a Si dangling bond (three Si back bonds) near the interface of HfO$_2$/SiO$_2$/Si(001) (0.6 Å into the Si from interface 4, the lower (001) face of Si against SiO2, total charge 0, reaction: Si• + HF → Si-F + H) was studied in LC-ωPBE (remark: one path at one site in one model; the released atom ends up bonded, not free; the reactants have a lower arrangement; not checked against measurements), where its barrier for the forward reaction equals 1.64 eV and its total-energy change from initial to final state equals 0.13 eV. oxygen vacancy (V_O) close to the interface between amorphous ZrO$_2$ and amorphous SiO$_2$ (2.7 Å into the amorphous ZrO2 from interface 1, total charge +1, reaction: H in the O vacancy → the vacancy + H on a nearby anion) was studied in r²SCAN (remark: one path at one site in one model; not checked against measurements), where its barrier for the forward reaction equals 2.82 eV. a C dangling bond back-bonded to three Si atoms near the interface of SiO$_2$ on the polar (0001) and (000-1) faces of 4H-SiC (0.8 Å into the 4H-SiC from interface 2, the C face, (000-1), of 4H-SiC against SiO2, total charge 0, reaction: C-F + H2O → C-OH + HF) was studied in HISS (remark: one path at one site in one model; the reactants have a lower arrangement; not checked against measurements), where its barrier for the forward reaction equals 3.75 eV and its total-energy change from initial to final state equals -0.17 eV. Within r2SCAN+rVV10, a silicon dangling bond back-bonded to three oxygen atoms near the interface of SiO$_2$ with Si$_{0.75}$Ge$_{0.25}$(001) coherently strained to Si (3.6 Å into the amorphous SiO2 from interface 2, total charge 0, reaction: Si-F + H2O → Si-OH + HF) (remark: one path at one site in one model; not checked against measurements) is found to have a barrier for the forward reaction of 1.26 eV. Within r²SCAN, a regular Si-N bond near the interface of Si3N4 on the polar faces of GaN (1.1 Å into the amorphous Si3N4 from interface 2, the N face, (000-1), of GaN against Si3N4, total charge 0, reaction: Si-N + H2 → Si-H + H-N) (remark: one path at one site in one model; the bonds that change differ from those named; not checked against measurements) is found to have a barrier for the forward reaction of 2.38 eV, a reverse reaction barrier of 2.24 eV and a total-energy change from initial to final state of 0.14 eV. regular Si-O bonding site near the all-amorphous interface of SiO$_2$ on InGaZnO$_4$ (0.1 Å into the amorphous InGaZnO4 from interface 2, total charge 0, reaction: Si-O + H2 → Si-H + H-O) was studied in HSE (remark: one path at one site in one model; an end point may not be fully relaxed; more than one step, with one saddle converged; the path dips below its start; not checked against measurements), where its barrier for the forward reaction equals 1.86 eV. Within HISS, a Si dangling bond with mixed back-bonding (two O, one Si) near SiO$_2$-covered Si(001), model 2 (0.9 Å into the amorphous SiO2 from interface 1, total charge 0, reaction: Si• + HCl → Si-Cl + H) (remark: one path at one site in one model; a route with other bond changes is lower; not checked against measurements) is found to have a barrier for the forward reaction of 0.80 eV and a reverse reaction barrier of 0.64 eV. Within LC-ωPBE, a Ga dangling bond with two As and one O back-bond near the Al$_2$O$_3$/cation-terminated In$_{0.5}$Ga$_{0.5}$As(001) interface (0.5 Å into the In0.5Ga0.5As from interface 2, the lower cation-terminated (001) face of In0.5Ga0.5As against Al2O3, total charge 0, reaction: Ga• + HCl → Ga-Cl + H) (remark: one path at one site in one model; the dangling bond's spin starts on another atom; the released atom ends up bonded, not free; not checked against measurements) is found to have a barrier for the forward reaction of 0.17 eV. Within HSE, an O vacancy near the interface of amorphous Al2O3 on amorphous InGa3Zn2O8 (2.0 Å into the amorphous Al2O3 from interface 1, total charge +2, reaction: H in the O vacancy + H on a nearby anion → the vacancy + H2) (remark: one path at one site in one model; not checked against measurements) is found to have a barrier for the forward reaction of 1.73 eV, a reverse reaction barrier of 0.55 eV and a total-energy change from initial to final state of 1.17 eV. a Si DB backed by three Si atoms near the Si(001)/Al$_2$O$_3$ interface (0.9 Å into the Si from interface 1, the upper (001) face of Si against Al2O3, total charge 0, reaction: Si• + HF → Si-F + H) was studied in r²SCAN (remark: one path at one site in one model; the start was held apart, and is no minimum; the released atom ends up bonded, not free; more than one step, with one saddle converged; the path dips below its start; not checked against measurements), where its barrier for the forward reaction equals 0.50 eV. Within HISS, intact Si–Si bond close to the Si$_4$O$_5$N$_2$/Si(001) interface (1.0 Å into the Si from interface 1, total charge 0, reaction: Si-Si + NH3 → Si-NH2 + H-Si) (remark: one path at one site in one model; not checked against measurements) is found to have a barrier for the forward reaction of 2.58 eV, a reverse reaction barrier of 1.88 eV and a total-energy change from initial to final state of 0.70 eV. a Ge dangling bond bonded to two Si atoms and one Ge atom near the interface between SiO$_2$ and fully relaxed Si$_{0.5}$Ge$_{0.5}$(001) (0.9 Å into the Si0.5Ge0.5 from interface 1, total charge 0, reaction: Ge• + HF → Ge-F + H) was studied in HSE (remark: one path at one site in one model; the released atom ends up bonded, not free; not checked against measurements), where its barrier for the forward reaction equals 1.33 eV.